Computed values

According to DFT-PBEsol, LuCo (space group R-3m) has an energy of formation of 0.2 eV/atom.
According to optB86b-vdW, ScIn3C3 (space group P63/mmc) (remark: doubtful: it includes the strain energy of another functional's geometry) has an energy of formation of 0.5 eV/atom.
At the DFT-PBEsol level, HgMg3S3Te (space group R3m) shows an energy of formation of -1.0 eV/atom.
According to DFT-r2SCAN, TaNi6Ga (space group P4/mmm) has an energy of formation of -0.3 eV/atom.
At the DFT (LDA) level, NiAgPd3Al (space group P-6m2) (remark: doubtful: it includes the strain energy of another functional's geometry) shows an energy of formation of -0.2 eV/atom.
At the DFT-r2SCAN level, ZrNiSi2 (space group Pmn21) shows an energy of formation of -0.6 eV/atom.
According to MACE-MPA-0 (machine-learned potential), La4Sn2O (space group I4/mmm) has an energy of formation of -1.4 eV/atom.
At the RPA@r²SCAN level, H2Mn2O3 (space group P-3m1) (remark: not the ground state; doubtful: it includes the strain energy of another functional's geometry) shows an energy of formation of -1.6 eV/atom.
At the PET-OMAD-S (machine-learned potential) level, SiC7 (space group Cm) shows an energy of formation of 0.4 eV/atom.
According to DFT-PBEsol, Zr12AlSi5C6 (space group P-62m) has an energy of formation of -0.8 eV/atom.
According to SCAN+rVV10, PtCoNi4 (space group Pmmm) (remark: doubtful: it includes the strain energy of another functional's geometry) has an energy of formation of -0.1 eV/atom.
At the DFT-HSE06 level, TaPt2Al5 (space group I4/mmm) shows an energy of formation of -0.7 eV/atom.
According to DFT-HSE06, CsTaI3 (space group P6_3/mmc) (remark: doubtful: it includes the strain energy of another functional's geometry) has an energy of formation of -0.8 eV/atom.
At the DFT-PBEsol level, NpBr4 (space group I41/amd) shows an energy of formation of -1.3 eV/atom. As measured, NpBr4 (C2/m) has a formation enthalpy of -184.5 kcal/mol (298 K, solution calorimetry).
At the MACE-MPA-0 (machine-learned potential) level, Y4PSe2S (space group P2/m) shows an energy of formation of -1.9 eV/atom.
According to RPA@r²SCAN, TiV2TaC4 (space group P2/m) has an energy of formation of -0.7 eV/atom.
According to DFT-PBEsol, Cu2CdGeS2Te2 (space group Fmm2) has an energy of formation of -0.2 eV/atom.
At the r²SCAN+D3(BJ) level, Sb3AsSe3 (space group R-3m) shows an energy of formation of -0.2 eV/atom.
According to PET-OMat-S (machine-learned potential), MgNa2SnSe4 (space group I-4) (remark: doubtful: it relaxed to a cell whose proportions differ from the given one's by over 8%) has an energy of formation of -0.9 eV/atom.
At the MS0 level, a sheet of Sn2ZrS6 shows an energy of formation of -0.8 eV/atom.
According to MS1, Sc2AsBi (space group P4/mmm) has an energy of formation of -1.0 eV/atom.
According to PET-OMat-S (machine-learned potential), LaCoSn6 (space group P4/mmm) has an energy of formation of -0.1 eV/atom.
According to DFT-PBEsol, LaGe3 (space group P63/mmc) has an energy of formation of -0.6 eV/atom.
According to DFT-r2SCAN, Zn4AlGaO7 (space group P6_3/mmc) has an energy of formation of -2.0 eV/atom.
At the PET-OMat-S (machine-learned potential) level, Ga5NAs3Bi (space group R3m) shows an energy of formation of 0.0 eV/atom.
According to DFT-HSE06, Mg3Cu4Ga (space group I4/mmm) has an energy of formation of -0.1 eV/atom.
According to SCAN+rVV10, Ga2Al2NSb3 (space group Cm) (remark: doubtful: it includes the strain energy of another functional's geometry) has an energy of formation of -0.1 eV/atom.
According to DFT (LDA), C4H6N2S2Ge (space group Pmmn) (remark: doubtful: it includes the strain energy of another functional's geometry) has an energy of formation of -0.1 eV/atom.
According to optB88-vdW, V2NbGa2 (space group P4/mbm) (remark: doubtful: it includes the strain energy of another functional's geometry) has an energy of formation of -0.2 eV/atom.
According to DFT-HSE06, Li5AgO4 (space group C2/m) (remark: doubtful: it includes the strain energy of another functional's geometry) has an energy of formation of -1.5 eV/atom.
According to r²SCAN+rVV10, Ti2CdBr4 (space group C2/m) has an energy of formation of -1.2 eV/atom.
At the DFT-r2SCAN level, AgRbSn2O3 (space group R-3m) shows an energy of formation of -1.1 eV/atom.